First-principles data

Sr2AlNbO6 (Fm-3m), neutral O vacancy / r2SCAN meta-GGA / total magnetic moment change ΔM upon vacancy formation: 0.00 Bohr magnetons
NaSrBi2O6 (Pmc21), neutral O vacancy / DFT (PBEsol) / total magnetic moment change ΔM upon vacancy formation: 0.00 Bohr magnetons
Ca2GaPaO6 (P21/c, no. 14), neutral Va_O / r2SCAN meta-GGA / total magnetic moment change ΔM upon vacancy formation: 0.00 Bohr magnetons
layered α-LiAlO2, neutral Va_Al / r2SCAN meta-GGA / total magnetic moment change ΔM upon vacancy formation: 3 Bohr magnetons
AgAuS2 (C2/m), neutral Ag vacancy / r2SCAN meta-GGA / total magnetic moment change ΔM upon vacancy formation: 0.00 Bohr magnetons
V2Si2O9 (P3m1, no. 156), neutral Va_O / r2SCAN meta-GGA / total magnetic moment change ΔM upon vacancy formation: 2 Bohr magnetons
ZrAs2O7 (P21/c, no. 14), neutral Va_O / r2SCAN meta-GGA / total magnetic moment change ΔM upon vacancy formation: 0.00 Bohr magnetons
HfSnS4 (P-3m1), neutral S vacancy / r²SCAN+rVV10 / total magnetic moment change ΔM upon vacancy formation: 0.00 Bohr magnetons
BaSnAs2O6 (R-3m, no. 166), neutral Va_O / DFT (PBEsol) / total magnetic moment change ΔM upon vacancy formation: 0.00 Bohr magnetons
Ag2Au3S5 (C2/m, no. 12), neutral Va_Ag / r2SCAN meta-GGA / total magnetic moment change ΔM upon vacancy formation: 0.00 Bohr magnetons
Ruddlesden-Popper Ba2SnO4 (I4/mmm, no. 139), neutral Va_O / r2SCAN meta-GGA / total magnetic moment change ΔM upon vacancy formation: 0.00 Bohr magnetons
Sr8Mn8O21 (P2/m), neutral O vacancy / r²SCAN+U / total magnetic moment change ΔM upon vacancy formation: 0.00 Bohr magnetons